Computed values

We ran r²SCAN with HSE06 band edges on a Ge vacancy (V_{Ge}) in cubic pyrochlore yttrium pyrogermanate and found that its number of unpaired electrons (q = -3) is 1 and its number of unpaired electrons (q = -4) is 0.00.